DFT results

| Formula | Symmetry | System | Theory | Remark | Result |
|---|---|---|---|---|---|
| ferroelectric orthorhombic ZrO2 | - | (010) plane strained biaxially by +1% | DFT-PBEsol | - | strain energy 2.602 meV/atom; avg. in-plane stress (+ = tension) 3.653 GPa |
| Ag2InBS4 | I-4 | ε_biax = +3% in the (001) plane, all other strains zero | PET-OMat-S (machine-learned potential) | - | strain energy 15.16 meV/atom; avg. in-plane stress (+ = tension) 3.624 GPa |
| Ga2SiS | I-42d | under uniaxial strain of -1% in the [100] direction | DFT (r2SCAN) | - | strain energy 0.465 meV/atom; σ (uniaxial, tension positive) -0.685 GPa |
| Hg3SeTe2 | I-4m2 | under uniaxial strain of -2.25% in the [100] direction | BEEF-vdW | - | strain energy 1.765 meV/atom; σ (uniaxial, tension positive) -0.708 GPa |
| In2AlNAs2 | I-4m2 | (001) plane strained biaxially by +1% | r²SCAN+rVV10 | - | strain energy 1.391 meV/atom; avg. in-plane stress (+ = tension) 1.065 GPa |
| In7N2P4As | R3m | -1.5% uniaxial strain along [11-20] | GFN1-xTB (tight binding) | - | strain energy 1.081 meV/atom; σ (uniaxial, tension positive) -0.889 GPa |
| rock-salt GaN | Fm-3m | -3% biaxial strain in the (111) plane | TM | - | strain energy 28.10 meV/atom; avg. in-plane stress (+ = tension) -17.18 GPa |
| alpha-CuInSe2 | - | (110) plane strained biaxially by +0.8% | DFT-PBEsol | - | strain energy 0.979 meV/atom; avg. in-plane stress (+ = tension) 0.821 GPa |
| AlSiS | R-3m | (0001) plane strained biaxially by +0.75% | MACE-MPA-0+D3(BJ) (machine-learned potential) | - | strain energy 0.838 meV/atom; avg. in-plane stress (+ = tension) 0.875 GPa |
| SnSi2 | Imma | ε_biax = -2.25% in the (001) plane, all other strains zero | MACE-MPA-0 (machine-learned potential) | - | strain energy 12.16 meV/atom; avg. in-plane stress (+ = tension) -3.697 GPa |
| CsNaPdH2 | I4mm | (001) plane strained biaxially by -0.75% | DFT (r2SCAN) | - | strain energy 0.307 meV/atom; avg. in-plane stress (+ = tension) -0.294 GPa |
| α-GeS | - | under uniaxial strain of +0.8% in the [001] direction | DFT (LDA) | doubtful: it relaxed to a cell whose proportions differ from the given one's by over 8% | strain energy 0.121 meV/atom; σ (uniaxial, tension positive) 0.273 GPa |
| In2TeSe | Cm | +3% uniaxial strain along [010], other dimensions held | r²SCAN+D3(BJ) | doubtful: it relaxed to a cell whose proportions differ from the given one's by over 8% | strain energy 5.410 meV/atom; σ (uniaxial, tension positive) 1.871 GPa |
| TiO2(B) | C2/m | +1.5% shear strain between [001] and [010] | DFT-PBEsol | - | strain energy 0.488 meV/atom; σ_shear 0.883 GPa |
| CdInAsS | R3m | +1.5% [0001] uniaxial strain, lateral dimensions fixed | DFT-PBEsol | - | strain energy 1.230 meV/atom; σ (uniaxial, tension positive) 1.455 GPa |
| SrIn2O4 | Pnma | (010) plane strained biaxially by -3% | DFT-PBEsol | doubtful: two programs disagree under PBEsol | strain energy 19.14 meV/atom |
| Li3H3I2ClBr3 | Cm | +1% biaxial strain in the (001) plane | DFT (r2SCAN) | - | strain energy 0.448 meV/atom; avg. in-plane stress (+ = tension) 0.274 GPa |
| InAlPAs | P3m1 | under uniaxial strain of -3% in the [1-100] direction | GFN1-xTB (tight binding) | - | strain energy 2.506 meV/atom; σ (uniaxial, tension positive) -0.831 GPa |
| ScSnIO6 | P312 | (0001) plane strained biaxially by +2.4% | DFT (r2SCAN) | - | strain energy 12.16 meV/atom; avg. in-plane stress (+ = tension) 5.672 GPa |
| InGa2Al3As6 | P3m1 | (0001) plane strained biaxially by +3% | PBEsol+D3(BJ) | - | strain energy 19.51 meV/atom; avg. in-plane stress (+ = tension) 4.336 GPa |
| Cd2ZnTe3 | P3m1 | ε_biax = +1% in the (0001) plane, all other strains zero | SevenNet-0 (machine-learned potential) | - | strain energy 1.666 meV/atom; avg. in-plane stress (+ = tension) 0.772 GPa |
| NaBiHf2O6 | Imm2 | under uniaxial strain of -2% in the [001] direction | DFT-PBEsol | - | strain energy 3.009 meV/atom; σ (uniaxial, tension positive) -3.678 GPa |
| Li3TaO4 | C2/m | -2% biaxial strain in the (001) plane | DFT (r2SCAN) | - | strain energy 5.999 meV/atom; avg. in-plane stress (+ = tension) -5.176 GPa |
| Sc2S2Se | Immm | +1% uniaxial strain along [001] | DFT (LDA) | - | strain energy 0.395 meV/atom; σ (uniaxial, tension positive) 0.677 GPa |